{"compound": "Y₅Ni₂As", "space_group": "Fmmm", "system": "neutral V(Ni) center, 32 atoms/cell", "method": "HSEsol", "density of states N(E) averaged over approximately E_F ± 0.4 eV [states/eV per atom]": 0.661}
{"compound": "ordered Sn₀.₀₆₂₅Ge₀.₆₈₇₅Si₀.₂₅", "space_group": "P1", "system": "neutral V(Ge) center (site 4 of 11), vs. pure elements, 32 atoms/cell", "method": "HSE06", "remark": "doubtful: it includes the strain energy of another functional's geometry", "E_f [eV]": 3.1}
{"compound": "HfCu₄Zn₄", "space_group": "I4/mmm", "method": "r²SCAN", "lattice parameter a [Å]": 8.434, "cell length c [Å]": 3.477}
{"compound": "ZrMoGe", "space_group": "Pnma", "method": "r²SCAN", "lattice parameter a [Å]": 7.037, "lattice parameter b [Å]": 3.569, "cell length c [Å]": 8.344, "theoretical density [g/cm3]": 8.235, "average nearest-neighbor distance ⟨d_NN⟩ [Å]": 2.645, "minimum interatomic distance [Å]": 2.581}